We ran PET-OMat-S (machine-learned potential) on Ni2AgIn [P-3m1, No. 164] and found that its enthalpy of formation is 0.0 eV per atom.
When the (10-10) face of TiCu3Al2 [P63/mmc, No. 194] (7.1 Å film) is calculated with PBEsol, the D(E) averaged from about 0.2 eV below to about 0.2 eV above E_F is 0.686 states/eV per atom.
When a 2D slab of Hf3S4Te2 [C2/m, No. 12] (1 layer) is calculated with HSE06+D3(BJ) (remark: doubtful: it includes the strain energy of another functional's geometry), the enthalpy of formation is -1.4 eV per atom.
We ran WC on a 2D slab of WSTe [Pm, No. 6] (1 layer) and found that its CBM depth below vacuum is 3.8 eV.
When the (10-10) surface of Nb3W2Mo4 [P-3m1] (11.7 Å film) is calculated with HSE06, the vacuum work function is 3.9 eV.
When CoPt4Ni [P4/mmm, No. 123] is calculated with r2SCAN, the magnetic moment is 0.8 Bohr magnetons per atom.
We ran PBEsol on the (11-20) face of ZrTa2WC4 [R3m, No. 160] (4.7 Å film) and found that its vacuum work function is 4.1 eV.
When Ru incorporated on the Nb sublattice (Ru_Nb) in A15 Nb3Al (1 in 24) is calculated with HSE06, the D(E) averaged from about 0.4 eV below to about 0.4 eV above E_F is 0.914 states/eV per atom.
We ran optB88-vdW on neutral Al at an interstitial site (Al_i) in Cd2SnO4 [Pbam, No. 55] (28-atom cell, from the pure elements) (remark: doubtful: it includes the strain energy of another functional's geometry) and found that its energy of formation is 0.9 eV.
When the (110) face of CrGeO4 [I41md, No. 109] (6.6 Å film) is calculated with PBEsol, the surface energy γ is 1.2 J/m².
We ran PBEsol on As incorporated on the P sublattice (As_P) in Nb5Ni4P4 [P-1, No. 2] (1 in 8) and found that its D(E) averaged from about 0.4 eV below to about 0.4 eV above E_F is 0.504 states/eV per atom.
When a (10-10) surface slab of Sc3As2S (about 10 Å thick ({211} on the underlying cubic axes), with Bi for the outermost Sc) is calculated with HSE06, the calculated E_g is 0.0 eV.
We ran r2SCAN on neutral B at an interstitial site (B_i) in Sc2NiIn8 [P4/mmm, No. 123] (33-atom cell) and found that its largest host-atom relaxation distance is 0.306 Å.
When Cd2Zn2S3Se [P2, No. 3] is calculated with RS-DDH, the calculated widest band gap in the vicinity of the Fermi level is 2.558 eV and the calculated occupied-unoccupied gap is 2.558 eV.
We ran PBEsol on the (010) face of LaCo2Zn5 [Immm, No. 71] (3.6 Å film) and found that its surface energy γ is 1.3 J/m².
When a neutral missing Pd atom (v_Pd) (site 5 of 5) in Sc3Pd12Sn [P4/mmm, No. 123] (32-atom cell) is calculated with TM, the D(E) averaged from about 0.4 eV below to about 0.4 eV above E_F is 0.581 states/eV per atom.
We ran r2SCAN on neutral H at an interstitial site (H_i) in PdZn8 [I4/mmm, No. 139] (27-atom cell) and found that its largest host-atom relaxation distance is 0.122 Å.
We ran HSE06 on VCoSi [Pnma] and found that its D(E) averaged from about 0.4 eV below to about 0.4 eV above E_F is 0.250 states/eV per atom.
We ran r2SCAN on In2Al5P4Sb3 [Cm, No. 8] and found that its unit-cell edge length a is 13.82 Å, its lattice constant b is 4.152 Å, its cell parameter along the c axis is 12.46 Å and its angle β between the conventional lattice vectors a and c is 95.92 deg.
When a neutral missing W atom (Va_W) (next to 1 Ge and 9 Si) in VW4Ge2Si8 [Fmm2, No. 42] (45-atom cell, from the pure elements) is calculated with PBEsol, the energy of formation is 3.3 eV.
When a 2D slab of Ge2PtSe2Te2 [C2/m, No. 12] (1 layer) is calculated with LDA, the CBM depth below vacuum is 4.9 eV.
When a 2D slab of TaFeTe2 [P3m1, No. 156] (1 layer) is calculated with r²SCAN+D3(BJ), the calculated E_g is 0.0 eV.
We ran PBEsol on Y2VIr3 [R-3m, No. 166] and found that its D(E) averaged from about 0.4 eV below to about 0.4 eV above E_F is 0.608 states/eV per atom.
We ran vdW-DF-C09 on P incorporated on the S sublattice (P_S) (site 2 of 3) in SnPtS3Te [P3m1, No. 156] (1 in 12) and found that its D(E) averaged from about 0.4 eV below to about 0.4 eV above E_F is 0.332 states/eV per atom.
We ran HSE06 on Cu3Ga8Ge4 [C2, No. 5] (remark: doubtful: it includes the strain energy of another functional's geometry) and found that its enthalpy of formation is 0.1 eV per atom.
When P incorporated on the Se sublattice (P_Se) (site 4 of 4) in ordered Sn0.25Ge0.75Se2 [C2, No. 5] (1 in 24) is calculated with r2SCAN, the total spin moment per cell is 1 μ_B and the maximum spin magnetic moment on a single atom is 0.461 μ_B.
We ran r²SCAN-L on Li incorporated on the Mg sublattice (Li_Mg) in CaMg2Au2 [I4/mmm, No. 139] (1 in 10) (remark: doubtful: it includes the strain energy of another functional's geometry) and found that its ΔE_sub is 0.0 eV.
When Sn incorporated on the Bi sublattice (Sn_Bi) (site 1 of 2) in Ni2InBi [P-6m2, No. 187] (1 in 9) is calculated with LDA (remark: doubtful: it includes the strain energy of another functional's geometry), the ΔE_sub is -0.6 eV.
When Cu incorporated on the Zn sublattice (Cu_Zn) (4-fold site) in LaZn3N3 [P63/mmc, No. 194] (1 in 18) is calculated with DD-r²SCANH, the calculated occupied-unoccupied gap is 0.000 eV.
When Ca2RhN2 [I4/mmm] is calculated with optB88-vdW, the bulk modulus B_0 is 90 GPa.
When the (100) face of CaAl2Se4 [I422, No. 97] (7.4 Å film) is calculated with HISS, the CBM depth below vacuum is 2.9 eV.
When a neutral missing O atom (v_O) (next to 1 Ni and 2 Pt) in a sheet of Pt3NiO8 (36-atom cell) is calculated with HISS, the calculated widest band gap in the vicinity of the Fermi level is 1.582 eV and the calculated occupied-unoccupied gap is 1.582 eV.